Computed values

monoclinic ordered Ca2Ta0.5Nb0.5N3 in C2, #5
functional: optB88-vdW
enthalpy of formation: -1.52 eV atom⁻¹

trigonal CaScCu2Ga2 in P-3m1, #164
functional: DFT (PBEsol)
enthalpy of formation: -0.47 eV atom⁻¹

trigonal Ti3TaGa2N2 in P3m1, #156
functional: RPA@r2SCAN
enthalpy of formation: -1.10 eV atom⁻¹

tetragonal SrZn2P2 in I4/mmm, #139
functional: DFT (PBEsol)
enthalpy of formation: -0.63 eV atom⁻¹

triclinic ScBi2SbS6 in P1, #1
functional: DFT (r2SCAN)
enthalpy of formation: -0.81 eV atom⁻¹

tetragonal MoHfFeAl in P4mm, #99
functional: RPA@PBEsol
remark: doubtful: it includes the strain energy of another functional's geometry
enthalpy of formation: -0.08 eV atom⁻¹

trigonal Li2SrTe2 in P-3m1, #164
functional: PET-OMat-S (machine-learned potential)
enthalpy of formation: -1.33 eV atom⁻¹

cubic LaSrMg4 in F-43m, #216
functional: MACE-MPA-0 (machine-learned potential)
enthalpy of formation: -0.09 eV atom⁻¹